Crystal  System  Method  Remark  C_Q (e²qQ/h) of ¹⁷O [MHz]
amorphous InGaZnO4  O atom (bonded to 1 In, 1 Ga and 1 Zn at 1.83 to 2.18 Å), defect-free, quenched sample 2  HSE06 on r2SCAN geometries  such values missed their lab check; a learned potential made the glass  4.05